Simulation summary

amorphous oxide with a metal composition of In:Ga:Zn = 4:2:3, O atom (bonded to 1 In, 2 Ga and 1 Zn; 2.98 Å from the defect) at an O vacancy (charge 0; the missing O was bonded to 2 In and 1 Ga; nearest metals Ga at 1.6 Å, In at 1.8 Å, In at 1.9 Å, In at 3.1 Å and Ga at 3.3 Å) by r²SCAN (remark: not checked against measurements; a learned potential made the glass; with the core hole its sign may differ) -> initial-state O 1s binding-energy shift (relative to its element's mean in the defect-free film) 0.12 eV, initial-state O 1s binding-energy shift (relative to the same atom without the defect) -0.16 eV
amorphous In-Zn mixed oxide with a molar In-to-Zn ratio of 1:3, O atom (neighbours Zn at 1.94 Å (which has 4 O), Zn at 1.98 Å (4 O), Zn at 1.99 Å (5 O), Zn at 2.15 Å (4 O); 3.55 Å from the defect) at an O vacancy (charge 0; the missing O was bonded to 4 Zn; nearest metals Zn at 1.5 Å, Zn at 1.9 Å, Zn at 2.2 Å, Zn at 2.3 Å and Zn at 3.3 Å) by LAK with a full core hole on r2SCAN geometries (remark: such values missed their lab check; a learned potential made the glass; includes a lasting rearrangement of the glass) -> shift of the onset of the O K-edge absorption (relative to the same atom without the defect) -0.17 eV, shift of the centroid of the O K-edge absorption (relative to the same atom without the defect) -0.01 eV